Calculated properties

crystal; symmetry; system; theory; remark; CBM depth below vacuum [eV]
As2Cs4Zn; R-3m; (11-20) surface plane, 12.3-Å-thick slab; HSE06; -; 1.6
ordered InSe0.75S0.25; P2/m; 2D sheet, 2-layer; HSE06+D3; -; 4.3
NiO4Te; Imma; (110) surface plane, 8.5-Å-thick slab; HISS; not the ground state; 5.2
INa2O6Sc; R-3; (11-20) surface plane, 11.0-Å-thick slab; r2SCAN; -; 5.1
CrSbSe; P213; (001) surface, 6.3 Å film; r2SCAN; -; 4.9
ordered W0.5Mo0.5S1.5Se0.5; -; 2D sheet; r2SCAN; doubtful; 4.0
BeS4Zn3; I-42m; (100) surface plane, 10.5-Å-thick slab; PBEsol; -; 5.0
antifluorite dimagnesium carbide; -; (111) surface plane, 15.7-Å-thick slab; HSE06; -; 1.8
ordered Ga0.5Al0.5P0.5Sb0.5; Cm; (010) surface plane, 4.1-Å-thick slab; PBEsol; -; 3.8
ordered GaSe0.5S0.5; R3m; 2D sheet, 2-layer; r2SCAN+D3(BJ); doubtful; 3.6
NiO8Pt3; -; 2D sheet; HSE06; -; 6.2
scheelite-type barium tungstate; I4_1/a; (001) surface plane, 12.5-Å-thick slab; LDA; -; 2.8
ruthenium diselenide (RuSe2); C2/m; 2D sheet, 2-layer; HSE06+D3; -; 4.2
N2S2Sr5; C2/m; (110) surface plane, 13.4-Å-thick slab; r2SCAN+D3(BJ)+SOC; -; 2.2
copper molybdate-III; -; (100) surface plane, 13.9-Å-thick slab; r2SCAN; not the ground state; 5.0
PtS2Se2Sn; -; 2D sheet; r2SCAN+D3(BJ)-ATM; doubtful; 4.6